DFT results

- Ir(CH2CHCH2)(CO)2(ads) → Ir(CO)2(ads) + CH2CHCH2(ads) on Ir(211): rev-vdW-DF2 Ir–C distance in the transition state, breaking bond 2.33 angstrom, magnitude of the imaginary vibrational wavenumber at the saddle point, slab kept rigid 161 1/cm, net adsorbate charge at the transition state from Bader analysis -0.21 e, zero-point energy correction to the forward activation energy -0.02 eV
- reaction Ir(CH2CHCH2)(CO)3* → Ir(CH2CHCH2)(CO)2* + CO* on Si-terminated IrSi(011) (axes b < a < c): rev-vdW-DF2 Ir–C distance in the transition state, breaking bond 2.53 angstrom, magnitude of the imaginary vibrational wavenumber at the saddle point, slab kept rigid 55 1/cm, net adsorbate charge at the transition state from Bader analysis -1.10 e, zero-point energy correction to the forward activation energy -0.03 eV
- ligand dissociation on Al/Ir-terminated IrAl(110) (*Ir(cyclo[CCHCHCHCH])(C2H4)2 → *Ir(C2H4)2 + *cyclo[CCHCHCHCH]): rev-vdW-DF2 Ir–C distance in the transition state, breaking bond 2.44 angstrom, magnitude of the imaginary vibrational wavenumber at the saddle point, slab kept rigid 134 1/cm, net adsorbate charge at the transition state from Bader analysis -1.09 e, zero-point energy correction to the forward activation energy 0.00 eV